DFT results

## hydroxylated m-HfO2(-111) slab with 2.3 singly coordinated and 2.3 bridge-bonded OH groups per nm² of surface, surface O atom (bonded to Hf, and to Hf of the adsorbate; level with the adsorbate-free surface's top heavy atom) beside the adsorbed product of the step O-H* + O-Hf(OMe)3* → (O)2Hf(OMe)2* + MeOH (earlier: Hf(OMe)4 monomer binds at O-H and loses OMe as MeOH), coverage 0.76 per nm²
PBEsol ΔSCF on r²SCAN+rVV10 geometries results
remark: its lab check passed, but had no case like this; the product may have lower forms
O 1s core ionization energy (relative to the vacuum level of the surface with no adsorbate, calibrated using one experimental peak): 534.69 eV
O 1s chemical shift referenced to the substrate's own O 1s line: -0.66 eV

## α-cristobalite SiO2(101) with 2.4 OSiMe3 and 2.4 OH per nm², O atom (in C5H8O2; bonded to H and C; donating an H bond to O) of reacted acetylacetone (enol) (turned into C6H11O2 (with CH3 from the slab, on Si)), coverage 0.61 per nm²
PBEsol ΔSCF on r²SCAN+rVV10 geometries results
remark: its lab check passed, but had no case like this; one of several forms of this termination; other products may be lower
O 1s core ionization energy (relative to the vacuum level of the surface with no adsorbate, calibrated using one experimental peak): 537.19 eV
O 1s chemical shift referenced to the substrate's own O 1s line: -0.03 eV

## hydroxylated α-Al2O3(0001) surface with 15.3 bridging OH groups per nm², surface O atom (bonded to 2 Al, and to Si of the adsorbate; accepting an H bond from O; 0.1 Å above the adsorbate-free surface's top heavy atom) beside the adsorbed product of the step O-H* + Si(OEt)4 → O-Si(OEt)3* + EtOH, coverage 0.73 per nm²
PBEsol ΔSCF on r²SCAN+rVV10 geometries results
remark: its lab check passed, but had no case like this; the product may have lower forms
O 1s core ionization energy (relative to the vacuum level of the surface with no adsorbate, calibrated using one experimental peak): 535.49 eV
O 1s chemical shift referenced to the substrate's own O 1s line: 1.15 eV

## OH-terminated amorphous InGaZnO4 (6.9 OH nm⁻²), surface O atom (bonded to H and Ga, and to Al of the adsorbate; donating an H bond to O; 0.2 Å below the adsorbate-free surface's top heavy atom) beside intact adsorbed AlEt3, coverage 0.86 per nm²
HSE06 ΔSCF on r²SCAN+rVV10 geometries results
remark: its lab check passed, but had no case like this; one small patch, and a learned potential made the glass; the surface is metastable, as it has a lower form; at best metastable, as a reacted form is lower
O 1s core ionization energy (relative to the vacuum level of the surface with no adsorbate, calibrated using one experimental peak): 537.06 eV
O 1s chemical shift referenced to the substrate's own O 1s line: 2.52 eV

## pristine β-Si3N4(0001), O atom (bonded to C, and to Si of the surface; accepting an H bond from O) of intact adsorbed acetylacetone (enol), coverage 0.67 per nm²
r²SCAN ΔSCF on r²SCAN+rVV10 geometries results
remark: its lab check passed, but had no case like this; the surface is metastable, as it has a lower form; at best metastable, as a reacted form is lower
O 1s core ionization energy (relative to the vacuum level of the surface with no adsorbate, calibrated using one experimental peak): 538.04 eV

## gaseous methoxytrimethylsilane (SiMe3(OMe)), O atom (bonded to C and Si), isolated molecule
r²SCAN ΔSCF on r²SCAN+rVV10 geometries results
E_B(O 1s) (E_vac = 0, calibrated to one experimental line): 537.58 eV
O 1s CLS relative to O coordinated to 2 H in an isolated H2O molecule: -2.32 eV
O 1s CLS in the initial-state approximation, relative to O bonded to 2 H in an isolated H2O molecule: -0.59 eV
screening contribution to the O 1s binding energy shift with respect to O bound to 2 H atoms in gaseous H2O: -1.73 eV

## O-precovered Ru(0001) (0.25 ML, hcp sites, 2×2), O atom (bonded to C, and to Ru of the surface; one of 3 alike) of intact adsorbed W(CO)6, coverage 0.99 per nm²
RPBE ΔSCF on r²SCAN+rVV10 geometries results
remark: its lab check passed, but had no case like this; at best metastable, as a reacted form is lower
O 1s core-level binding energy (CLBE, Fermi-level reference, aligned to one measured peak): 531.17 eV